Simulation summary

GGA-PBE run on Si₄Ge₃C (P4̄3m), neutral carbon self-interstitial, 32-atom supercell finished: displacement d_max of the most displaced host atom = 0.697 angstrom
GGA-PBEsol run on Ga₂S₂Te (I4₁md), neutral lithium interstitial, 30-atom supercell finished: displacement d_max of the most displaced host atom = 0.131 angstrom